Sn2SSe3 (space group P-3m1), Nb substituting for Sn (next to 6 Se), 25% Nb by r2SCAN (remark: doubtful: the moment doesn't fit the electron count, so bands are partly filled on this k-mesh) -> calculated energy gap between occupied and unoccupied states 0.000 eV
ordered Ge0.375Si0.625 (space group No. 38), neutral Cu_i, under +1% of biaxial strain in the (100) plane ({110} on the underlying cubic axes), 32-atom cell by GFN1-xTB (tight binding) -> calculated energy gap between occupied and unoccupied states 0.000 eV